Calculated properties

Within r2SCAN+rVV10, the etch step (*Ge)2GeF2 + HF(g) + HF(g) → (*Ge)GeF3 + *GeH + HF(g) (HF breaking the Ge-Ge back bond, with a second HF as the proton's relay; once the site has reacted with 1 HF) on dimerized Ge(100)-(2×1) with one terminal Ge-H bond per dimer atom (cell area 1.28 nm²) (remark: this method missed its lab check on barriers; a lower path may exist) is found to have an activation barrier (from the adsorbed state) of 2.14 eV, a transition-state energy (relative to the separated reactants) of 1.17 eV and a reverse barrier (from the adsorbed products) of 1.59 eV.

Within HSE06-D3(BJ)//r2SCAN+rVV10, the etch step Cl2(g) → Cl (on a further Si) + Cl (on a further Si), with the surface's Si-Si and Si-Si parted, and Si-H formed (the first reaction of Cl2 near the Si-Si back bond of (*Si)2SiCl2; once the site has reacted with 1 HCl) on (111) surface of silicon with one H atop every top-layer Si atom (1.15 nm² supercell) (remark: r2SCAN+rVV10 missed its lab check on barriers; another bond may react more easily; its electronic state is in doubt) is found to have an activation barrier (from the adsorbed state) of 0.93 eV, a transition-state energy (relative to the separated reactants) of 0.66 eV, a reverse barrier of 1.63 eV and an overall barrier (largest rise from any state to a later one) of 0.93 eV.

The etch step (*O)3SiF + CHF3(g) → (*O)2SiF2 + *OCHF2 (CHF3 breaking the Si-O back bond) on amorphous SiO2 with 4.1 F per nm² (at the Si that starts bonded to F at 1.56, O at 1.61, O at 1.62 and O at 1.64 Å, whose 1.64 Å bond breaks, 1.45 nm² cell) was studied in HSE06-D3(BJ)//r2SCAN+rVV10 with a CCSD(T) cluster correction (remark: r2SCAN+rVV10 missed its lab check on barriers; a lower path may exist; one patch of a glass that a learned potential made; one site of one small amorphous model; the surface is metastable, as it has a lower form), where its activation barrier (from the adsorbed state) equals 3.19 eV, its transition-state energy (relative to the separated reactants) equals 2.88 eV, its reverse barrier equals 4.18 eV and its overall barrier (largest rise from any state to a later one) equals 3.19 eV.